{"formula": "Ba2Sr5Sb3O2", "sg": "I4/mmm", "xc": "r2SCAN+rVV10", "electrons per atom (filled shells, Ba 5p)": 6.0, "band centre from the Fermi level (filled shells, Ba 5p) [eV]": -14.80, "electrons per atom (filled shells, Sb 5s)": 1.8, "band centre from the Fermi level (filled shells, Sb 5s) [eV]": -9.68, "electrons per atom (filled shells, Sb 5p)": 4.9, "band centre from the Fermi level (filled shells, Sb 5p) [eV]": -2.85}
{"formula": "Ca2Au3Al4Ge2", "sg": "Cmmm", "xc": "r²SCAN", "wavelength (dip in reflectance) [nm]": 520, "reflectance (dip in reflectance) [%]": 35}
{"formula": "Ca2PdSn8", "sg": "P4/mmm", "xc": "r²SCAN", "width of hyperbolic range [eV]": 0.00, "mean interband ε2 from 800 to 2500 nm": 88}
{"formula": "Bi6SbO12", "sg": "R-3", "xc": "r²SCAN", "absorption of a small sphere in water (400 to 700 nm) [μm²/μm³]": 1.6, "absorption of a small sphere in water (700 to 1350 nm) [μm²/μm³]": 2.4}